Calculated properties

the gas-phase dissociative ionization e⁻ + Zn(CH2SiMe3)Cl → Zn(CH2SiMe3) + Cl⁺ + 2 e⁻; ωB97M-V//ωB97X-D3(BJ) (remark: not checked against measurements); thermochemical threshold energy at 0 K: 17.68 eV
gas-phase ion-pair formation e⁻ + PCl2(NHMe) → PCl(NHMe)⁺ + Cl⁻ + e⁻; B2GP-PLYP-D3(BJ)//ωB97X-D3(BJ) (remark: not checked against measurements); thermochemical threshold energy at 0 K: 6.76 eV
the gas-phase dissociative ionization e⁻ + SiHClBrI → SiHBrI + Cl⁺ + 2 e⁻; B2GP-PLYP-D3(BJ)//ωB97X-D3(BJ) (remark: not checked against measurements); thermochemical threshold energy at 0 K: 17.35 eV
gas-phase dissociative ionization e⁻ + (CH2SiH2)3 → C3H11Si3⁺ (SMILES [CH]1[SiH2]C[SiH2]C[SiH2]1) (rearranged) + H + 2 e⁻, parent molecule: 1,3,5-trisilacyclohexane; B2GP-PLYP-D3(BJ)//ωB97X-D3(BJ) (remark: not checked against measurements); thermochemical threshold energy at 0 K: 9.98 eV
the gas-phase dissociative electron attachment e⁻ + GeH3(OiPr) → GeH2(OiPr)⁻ + H; B2GP-PLYP-D3(BJ)//ωB97X-D3(BJ) (remark: not checked against measurements); thermochemical threshold energy at 0 K: 1.67 eV
gas-phase dissociative electron attachment e⁻ + Hf(NMe2)2(OEt) → Hf(NMe2)(OEt)⁻ + NMe2; PBE0-D3(BJ)//ωB97X-D3(BJ) (remark: not checked against measurements); thermochemical threshold energy at 0 K: 3.57 eV
gas-phase EI fragmentation pathway SF2Cl + e⁻ → SF2 + Cl⁺ + 2e⁻; B2GP-PLYP-D3(BJ)//ωB97X-D3(BJ) (remark: not checked against measurements); thermochemical threshold energy at 0 K: 13.94 eV
gas-phase ion-pair formation e⁻ + PHEt → PEt⁺ + H⁻ + e⁻; r²SCAN-D4//ωB97X-D3(BJ) (remark: not checked against measurements); thermochemical threshold energy at 0 K: 10.57 eV
gas-phase dissociative ionization e⁻ + Ta(NMe2)5 → Ta(NMe2)4 + NMe2⁺ + 2 e⁻; ωB97M-V//ωB97X-D3(BJ) (remark: not checked against measurements; a ground state's spin is unsure; the ion is taken intact, though it has a lower isomer); thermochemical threshold energy at 0 K: 11.65 eV
gas-phase ion-pair formation e⁻ + Cu(OMe)2 → Cu(OMe)⁻ + OCH3⁺ (rearranged) + e⁻; CCSD(T)//ωB97X-D3(BJ) (remark: not checked against measurements); thermochemical threshold energy at 0 K: 8.66 eV
the gas-phase dissociative ionization e⁻ + GaH(OEt) → GaH + OEt⁺ (rearranged) + 2 e⁻; B2GP-PLYP-D3(BJ)//ωB97X-D3(BJ) (remark: not checked against measurements); thermochemical threshold energy at 0 K: 8.70 eV
gas-phase ion-pair formation e⁻ + nHexNH2 → CH3CH2CH2CH2CH2CH2⁺ (rearranged) + NH2⁻ + e⁻, parent molecule: hexylamine; r²SCAN-D4//ωB97X-D3(BJ) (remark: not checked against measurements); thermochemical threshold energy at 0 K: 9.62 eV